Computed values

We ran r2SCAN+rVV10 on a RbAgH$_3$(101) slab (space group I4/mmm, #139) and found that its surface energy is 0.40 J/m².
When a SiTe$_2$O$_8$(100) slab (space group P2, #3) is calculated with r²SCAN (remark: may be polar), the surface energy is 1.36 J/m².
We ran r2SCAN+rVV10 on the (01-12) surface of delafossite CuInO2 (space group R-3m) and found that its surface energy is 0.97 J/m².
When the (100) surface of SnAs2 (space group Pnnm) is calculated with r²SCAN, the surface energy is 0.31 J/m².
When a RbSnBi(112) slab (space group I$\bar{4}$2d, #122) is calculated with r²SCAN, the surface energy is 0.19 J/m².
We ran r²SCAN on a Li$_2$Ti$_3$Pd$_2$AuIn$_3$(112) slab (space group I$\bar{4}$m2, #119) (remark: may be polar) and found that its surface energy is 1.55 J/m².
We ran r²SCAN on the (21-31) surface of ScIn3S6 (space group P-31c) and found that its surface energy is 0.33 J/m².
We ran r2SCAN+rVV10 on a Sb$_2$Te(01$\bar{1}$1) slab (space group P$\bar{3}$m1, #164) and found that its surface energy is 0.32 J/m².
When the (100) surface of Ga4Al5BiSb6As2 (space group P1) is calculated with r²SCAN, the surface energy is 0.58 J/m².
When the (0001) surface of LiPd2 (space group R-3m) is calculated with r2SCAN+rVV10, the surface energy is 1.28 J/m².
We ran r²SCAN on a BiMg$_2$GaO$_6$(10$\bar{1}$4) slab (space group R3, #146) (remark: may be polar) and found that its surface energy is 1.39 J/m².
We ran r²SCAN on a full-Heusler Ru$_2$TiGe(311) slab and found that its surface energy is 2.85 J/m².
We ran r²SCAN on the (112) surface of Mg2GaSbN4 (space group I-42m) (remark: may be polar) and found that its surface energy is 1.58 J/m².
When the (0001) surface of SbB3N3 (space group P-3) is calculated with r2SCAN+rVV10, the surface energy is 0.19 J/m².
When a BaInNb$_2$O$_6$(311) slab (space group Fm$\bar{3}$m, #225) is calculated with r²SCAN, the surface energy is 0.82 J/m².
When the (211) surface of YB4 (space group P4/mbm) is calculated with r²SCAN, the surface energy is 2.17 J/m².
We ran r2SCAN+rVV10 on a Sn$_3$AsTe$_2$(01$\bar{1}$1) slab (space group P$\bar{3}$m1, #164) and found that its surface energy is 0.43 J/m².
When a zinc silicon diarsenide(112) slab (space group P$\bar{4}$m2, #115) is calculated with r2SCAN+rVV10, the surface energy is 0.85 J/m².
When a Sc$_2$ZrN$_2$Se(01$\bar{1}$3) slab (space group P$\bar{3}$m1, #164) is calculated with r²SCAN, the surface energy is 1.12 J/m².
We ran r²SCAN on the (110) surface of WMo2Tc (space group Fm-3m) and found that its surface energy is 2.97 J/m².
When a Ta$_3$WN$_4$(11$\bar{2}$0) slab (space group P$\bar{6}$m2, #187) is calculated with r²SCAN, the surface energy is 2.55 J/m².
We ran r²SCAN on the (010) surface of Ag2Cd2GaAsTe6 (space group Cm) and found that its surface energy is 0.18 J/m².
When the (31-1) surface of CoAl5Te3O18 (space group C2/m) (no spin) is calculated with r²SCAN, the surface energy is 1.57 J/m².
When a LiSc$_2$Ni$_2$CuSn$_2$(01$\bar{1}$2) slab (space group R3m, #160) (spin polarization neglected) is calculated with r²SCAN, the surface energy is 1.43 J/m².
When a Rb$_4$O(213) slab (space group I4/mmm, #139) is calculated with r2SCAN+rVV10, the surface energy is 0.16 J/m².
When the (11-28) surface of YNbB4 (space group P6/mmm) is calculated with r²SCAN, the surface energy is 2.34 J/m².
When a Hf$_3$Ge(310) slab (space group P4$_2$/n, #86) is calculated with r²SCAN, the surface energy is 2.03 J/m².
When a Sc$_5$Ta$_2$B$_{12}$(114) slab (space group Immm, #71) is calculated with r²SCAN, the surface energy is 2.76 J/m².
When the (100) surface of CsKLiBiO3 (space group P21/m) is calculated with r²SCAN, the surface energy is 0.16 J/m².
We ran r²SCAN on a Nb$_{19}$Ge$_5$(02$\bar{2}$1) slab (space group P$\bar{3}$, #147) and found that its surface energy is 2.26 J/m².
We ran r²SCAN on an ordered Ga$_{0.2}$Al$_{0.8}$N(10$\bar{1}$1) slab (space group P3m1, #156) (remark: may be polar) and found that its surface energy is 2.65 J/m².
We ran r²SCAN on a Zr$_6$Ti$_2$Re(12$\bar{3}$2) slab (space group R$\bar{3}$, #148) and found that its surface energy is 1.78 J/m².